DFT results

Ca₈H₂OSb₄ (space group I4/mmm); r²SCAN; computed E_gap: 1.1 eV
Pd₅Se₂ (space group C2/c); r²SCAN; C11: 166 GPa; C12: 116 GPa; C13: 111 GPa; C22: 160 GPa; C23: 115 GPa; C33: 161 GPa
AsRh₂Si (space group Pmc2₁); r²SCAN; Rh–Si nearest-neighbor distance: 2.38 Å; Rh–As nearest-neighbor distance: 2.44 Å
Au₈BaPt₄ (space group I4/mmm); r²SCAN; bare plasma frequency ωpl: 4.32 eV; Fermi velocity vF (rms): 5.36 ×10⁵ m/s; ρ0λ product: 15.5 ×10⁻¹⁶ Ω m²; lowest plasma frequency ωp: 4.21 eV; largest intraband plasma frequency: 4.37 eV; electrical resistivity times electron mean free path (ρ·λ) for transport along the best axis: 14.9 ×10⁻¹⁶ Ω m²
β-BBO (BBO); r²SCAN; avg. Bader charge (Ba): 1.68 e; avg. Bader charge (B): 2.41 e; avg. Bader charge (O): -1.62 e
LiPtAl2 (space group Fm-3m); r²SCAN; mean Bader basin volume V_Bader of Li: 3.1 Å^3; mean Bader basin volume V_Bader of Pt: 37.5 Å^3; mean Bader basin volume V_Bader of Al: 7.4 Å^3
Ga₈In₆Mg (space group R3̄); r²SCAN; absorption cross section per unit volume of a small sphere in water from 400 to 700 nm: 4.3 μm²/μm³; absorption cross section per unit volume of a small sphere in water from 700 to 1350 nm: 1.3 μm²/μm³
NiO₁₀P₂Ti₂ (space group P2₁/c); HSE; computed lowest direct bandgap: 4.57 eV